1. low-density a-InGaZnO4 (ρ = 4.75 g/cm³), O atom (bonded to 2 In and 1 Ga; 3.41 Å from the defect) at an O vacancy holding two H (charge 0; as two H on metals; the missing O was bonded to 1 Ga and 2 Zn; nearest metals Ga at 1.8 Å, Zn at 2.0 Å, Zn at 2.8 Å, In at 2.9 Å and Ga at 3.7 Å): r²SCAN (remark: such values missed their lab check; a learned potential made the glass; the sign means little, as η is near 1) quadrupole coupling C_Q of ¹⁷O 4.09 MHz, field-gradient asymmetry η 0.98
2. amorphous In-Ga-Zn-O (In:Ga:Zn = 1:1:2), O atom (of a hydroxyl; neighbours Zn at 1.93 Å (which has 4 O), Ga at 1.99 Å (5 O); H at 0.991 Å; 0.99 Å from the defect) at interstitial H (charge -1; as a hydroxyl; nearest metals Zn at 2.3 Å, Zn at 2.3 Å, Ga at 2.5 Å, Ga at 2.8 Å and In at 3.0 Å): r²SCAN (remark: such values missed their lab check; a learned potential made the glass; metals trap two of the electrons, and in HSE06 such forms are almost never as stable as charge +1) quadrupole coupling C_Q of ¹⁷O -4.37 MHz, field-gradient asymmetry η 0.59
3. amorphous In-Ga-Zn oxide (In:Ga:Zn = 4:2:3), O atom (bonded to 2 In and 2 Zn at 1.91 to 2.28 Å), defect-free, quenched sample 5: r²SCAN (remark: such values missed their lab check; a learned potential made the glass) quadrupole coupling C_Q of ¹⁷O 2.13 MHz, field-gradient asymmetry η 0.56
4. amorphous In-Ga-Zn-O (In:Ga:Zn = 2:2:1), O atom (bonded to 2 In, 1 Ga and 1 Zn at 2.03 to 2.13 Å), defect-free, quenched sample 6: r2SCAN with semicore states (remark: such values missed their lab check; a learned potential made the glass; the sign means little, as η is near 1) quadrupole coupling C_Q of ¹⁷O -2.45 MHz
5. amorphous indium gallium oxide with an atomic In:Ga ratio of 3:1, O atom (bonded to 3 In; 2.96 Å from the defect) at an O vacancy (charge 0; the missing O was bonded to 4 In; nearest metals In at 1.9 Å, In at 2.1 Å, In at 2.3 Å, In at 3.0 Å and Ga at 3.2 Å): HSE06 on r2SCAN geometries (remark: such values missed their lab check; a learned potential made the glass; it may ionize in a larger cell) quadrupole coupling C_Q of ¹⁷O 5.19 MHz
6. amorphous Ga2O3, O atom (bonded to 3 Ga at 1.80 to 2.02 Å), defect-free, quenched sample 1: LAK on r2SCAN geometries (remark: such values missed their lab check; a learned potential made the glass; the sign means little, as η is near 1) quadrupole coupling C_Q of ¹⁷O 4.93 MHz
7. amorphous In-Ga-Zn-O (In:Ga:Zn = 1:3:2), O atom (bonded to 1 In, 1 Ga and 1 Zn at 1.81 to 2.11 Å) (the higher in coupling of 2 such), defect-free, quenched sample 7: r2SCAN with semicore states (remark: such values missed their lab check; a learned potential made the glass) quadrupole coupling C_Q of ¹⁷O 5.99 MHz
8. amorphous In-Ga-Zn-O (In:Ga:Zn = 1:1:4), O atom (bonded to 1 Ga and 3 Zn; 3.47 Å from the defect) at interstitial H (charge +1; as a hydroxyl; nearest metals Zn at 2.3 Å, Zn at 2.4 Å, Zn at 2.4 Å, Zn at 2.6 Å and Zn at 2.7 Å): r²SCAN (remark: such values missed their lab check; a learned potential made the glass; includes a lasting rearrangement of the glass; the sign means little, as η is near 1) quadrupole coupling C_Q of ¹⁷O 2.02 MHz, field-gradient asymmetry η 0.90
9. amorphous indium gallium oxide with an atomic In:Ga ratio of 1:1, O atom (bonded to 2 In and 1 Ga at 1.83 to 2.25 Å), defect-free, quenched sample 3: r²SCAN (remark: such values missed their lab check; a learned potential made the glass) quadrupole coupling C_Q of ¹⁷O 4.67 MHz, field-gradient asymmetry η 0.26
10. amorphous In-Ga-Zn-O (In:Ga:Zn = 2:1:2), O atom (bonded to 2 In, 1 Ga and 1 Zn; 3.67 Å from the defect) at interstitial H (charge -1; as a hydroxyl; nearest metals Ga at 2.3 Å, In at 2.4 Å, In at 2.6 Å, Zn at 2.7 Å and In at 2.9 Å): HSE06 on r2SCAN geometries (remark: such values missed their lab check; a learned potential made the glass; metals trap two of the electrons, and in HSE06 such forms are almost never as stable as charge +1) quadrupole coupling C_Q of ¹⁷O -1.90 MHz
11. amorphous In-Ga-Zn-O (In:Ga:Zn = 1:2:1), O atom (bonded to 3 In and 1 Ga; to 2 In and 1 Ga without the defect; 3.41 Å from the defect) at interstitial H (charge +1; as a hydroxyl; nearest metals In at 2.7 Å, Ga at 2.9 Å, In at 2.9 Å, Ga at 3.2 Å and Ga at 3.3 Å): r²SCAN (remark: such values missed their lab check; a learned potential made the glass; includes a lasting rearrangement of the glass) quadrupole coupling C_Q of ¹⁷O -2.47 MHz, field-gradient asymmetry η 0.84
12. amorphous In-Ga-Zn-O (In:Ga:Zn = 2:1:1), O atom (bonded to 2 In, 1 Ga and 1 Zn at 1.91 to 2.19 Å), defect-free, quenched sample 5: HSE06 on r2SCAN geometries (remark: such values missed their lab check; a learned potential made the glass) quadrupole coupling C_Q of ¹⁷O 2.06 MHz
13. amorphous In-Zn oxide (In:Zn = 1:5), O atom (bonded to 4 Zn at 1.95 to 2.33 Å), defect-free, quenched sample 2: r2SCAN with semicore states (remark: such values missed their lab check; a learned potential made the glass) quadrupole coupling C_Q of ¹⁷O 2.99 MHz
14. amorphous indium gallium oxide with an atomic In:Ga ratio of 1:2, O atom (bonded to 3 In and 1 Ga; 2.86 Å from the defect) at an O vacancy holding one H (charge -1; as H on metal; the missing O was bonded to 2 In and 1 Ga; nearest metals Ga at 1.5 Å, In at 2.0 Å, In at 2.4 Å, Ga at 3.0 Å and Ga at 3.4 Å): LAK on r2SCAN geometries (remark: such values missed their lab check; a learned potential made the glass; metals trap two of the electrons, and in HSE06 such forms are almost never as stable as charge +1) quadrupole coupling C_Q of ¹⁷O 1.79 MHz
15. amorphous In2O3, O atom (bonded to 3 In at 2.07 to 2.13 Å) (the lower in coupling of 2 such), defect-free, quenched sample 2: LAK on r2SCAN geometries (remark: such values missed their lab check; a learned potential made the glass) quadrupole coupling C_Q of ¹⁷O 4.36 MHz
16. amorphous In-Zn oxide (In:Zn = 1:1), O atom (bonded to 4 Zn; 2.92 Å from the defect) at interstitial H (charge +1; as a hydroxyl; nearest metals Zn at 2.5 Å, In at 2.6 Å, In at 2.6 Å, Zn at 2.6 Å and Zn at 2.9 Å): LAK on r2SCAN geometries (remark: such values missed their lab check; a learned potential made the glass; includes a lasting rearrangement of the glass) quadrupole coupling C_Q of ¹⁷O -1.26 MHz
17. amorphous In-Ga-Zn-O (In:Ga:Zn = 3:1:1), O atom (bonded to 2 In, 1 Ga and 1 Zn; 3.94 Å from the defect) at an O vacancy holding one H (charge +1; as H on metal; the missing O was bonded to 3 In; nearest metals In at 2.1 Å, In at 2.1 Å, In at 2.1 Å, Ga at 3.5 Å and In at 3.8 Å): HSE06 on r2SCAN geometries (remark: such values missed their lab check; a learned potential made the glass) quadrupole coupling C_Q of ¹⁷O -2.77 MHz
18. amorphous gallium zinc oxide with an atomic Ga:Zn ratio of 1:1, O atom (bonded to 1 Ga and 2 Zn; 3.99 Å from the defect) at an O vacancy (charge +2; the missing O was bonded to 2 Ga and 1 Zn; nearest metals Ga at 1.9 Å, Ga at 2.0 Å, Zn at 2.2 Å, Zn at 3.1 Å and Ga at 3.2 Å): LAK on r2SCAN geometries (remark: such values missed their lab check; a learned potential made the glass) quadrupole coupling C_Q of ¹⁷O -3.65 MHz
19. amorphous In-Ga-Zn oxide (In:Ga:Zn = 4:1:1), O atom (bonded to 3 In; to 3 In and 1 Ga without the defect; 3.67 Å from the defect) at interstitial H (charge -1; as a hydroxyl; nearest metals In at 2.5 Å, Zn at 2.6 Å, In at 2.7 Å, In at 2.7 Å and In at 3.0 Å): r²SCAN (remark: such values missed their lab check; a learned potential made the glass; it may ionize in a larger cell; metals trap two of the electrons, and in HSE06 such forms are almost never as stable as charge +1) quadrupole coupling C_Q of ¹⁷O 5.11 MHz, field-gradient asymmetry η 0.58
20. amorphous In-Ga-Zn oxide (In:Ga:Zn = 3:1:2), O atom (bonded to 3 In and 1 Zn; 2.86 Å from the defect) at interstitial H (charge -1; as H on metal; nearest metals Ga at 1.8 Å, In at 1.8 Å, Zn at 2.9 Å, In at 3.0 Å and In at 3.3 Å): LAK on r2SCAN geometries (remark: such values missed their lab check; a learned potential made the glass; usually not the lowest form at this charge) quadrupole coupling C_Q of ¹⁷O 1.42 MHz
21. amorphous indium gallium oxide with an atomic In:Ga ratio of 1:5, O atom (bonded to 1 In and 2 Ga; 2.64 Å from the defect) at an O vacancy holding one H (charge -1; as H on metal; the missing O was bonded to 3 Ga; nearest metals Ga at 1.6 Å, In at 1.8 Å, Ga at 2.1 Å, Ga at 3.1 Å and Ga at 3.4 Å): r²SCAN (remark: such values missed their lab check; a learned potential made the glass; metals trap two of the electrons, and in HSE06 such forms are almost never as stable as charge +1; the sign means little, as η is near 1) quadrupole coupling C_Q of ¹⁷O -5.37 MHz, field-gradient asymmetry η 0.94
22. amorphous In-Ga-Zn-O (In:Ga:Zn = 1:4:1), O atom (bonded to 2 In and 2 Ga; 2.51 Å from the defect) at an O vacancy holding two H (charge 0; as two H on metals; the missing O was bonded to 1 In and 2 Ga; nearest metals Ga at 2.1 Å, Ga at 2.4 Å, In at 2.5 Å, Ga at 2.9 Å and Ga at 3.3 Å): HSE06 on r2SCAN geometries (remark: such values missed their lab check; a learned potential made the glass) quadrupole coupling C_Q of ¹⁷O -3.03 MHz